DFT results

Task: estimate the DFT-r2SCAN result for CoIr3 in R-3m.
Answer: CIELAB lightness L* 89, CIELAB a* (+ red, − green) 1, b* 3 and chroma C* 4

Task: estimate the DFT-r2SCAN result for β1-NdMg3.
Answer: CIELAB lightness L* 80, CIELAB a* (+ red, − green) -9, b* 3 and chroma C* 10

Q: What does DFT-r2SCAN give for LaNiAgSn2 in P4/nmm, #129?
A: The CIELAB lightness L* is 74, the CIELAB a* (+ red, − green) is -2, the b* is 6 and the chroma C* is 6.

Task: estimate the DFT-r2SCAN result for Pt12AlSn3 in P4/mmm, #123.
Answer: CIELAB lightness L* 83, CIELAB a* (+ red, − green) -2, b* 1 and chroma C* 2

Q: What does r2SCAN+rVV10 give for La4RhPSe2 in P2/m, #10?
A: The CIELAB lightness L* is 64, the CIELAB a* (+ red, − green) is 1, the b* is -3 and the chroma C* is 3.

Q: What does DFT-r2SCAN give for Ca4IrSn8 in Pmm2, #25?
A: The CIELAB lightness L* is 83, the CIELAB a* (+ red, − green) is 1, the b* is 8 and the chroma C* is 8.

Task: estimate the DFT-r2SCAN result for Sc6Ge2AsS3 in C2/m.
Answer: CIELAB lightness L* 70, CIELAB a* (+ red, − green) -1, b* 5 and chroma C* 5

Task: estimate the DFT-r2SCAN result for TaIr2Ge2 in Pnnm, #58.
Answer: CIELAB lightness L* 76, CIELAB a* (+ red, − green) -1, b* 0.00 and chroma C* 1

Task: estimate the DFT-r2SCAN result for Ca2Cu4Ga3Ge in P-4m2, #115.
Answer: CIELAB lightness L* 88, CIELAB a* (+ red, − green) 0.00, b* 9 and chroma C* 9

Task: estimate the DFT-r2SCAN result for InIrO4 in I4_1md, #109.
Answer: CIELAB lightness L* 59, CIELAB a* (+ red, − green) -12, b* 7 and chroma C* 14

Task: estimate the DFT-r2SCAN result for LaCoGa4 in Pmma, #51.
Answer: CIELAB lightness L* 81, CIELAB a* (+ red, − green) 1, b* 4 and chroma C* 4

Task: estimate the DFT-r2SCAN result for LaFeBN in P4/nmm, #129.
Answer: CIELAB lightness L* 73, CIELAB a* (+ red, − green) -4, b* 5 and chroma C* 7